Li₂O₃Ta (#7) was studied in DFT (r2SCAN), where its E_form equals -2.65 eV atom⁻¹.